Formula	Symmetry	Case	Functional	Calculated energy gap [eV]
lutetium(III) fluoride (LuF$_3$)	P$\bar{3}$m1	P = 12 GPa	HSE06@PBE	10.11